DFT results

1. α-cristobalite SiO₂(101) slab terminated by 4.9 single Si–OH groups per nm² of surface, etch step (*CH2)2(*O)SiF + H(g) → (*CH2)2SiF• + *OH (H• breaking the Si-O back bond, from the O side; CH2 in place of two of the site's O neighbours), simulation cell of 1.63 nm²: r²SCAN+rVV10 (remark: this method missed its lab check on barriers; a lower path may exist; semilocal DFT tends to lower or remove radicals' barriers) Ea (from the adsorbed state) 1.67 eV, TS energy relative to isolated reactants 1.58 eV, reverse activation energy 0.52 eV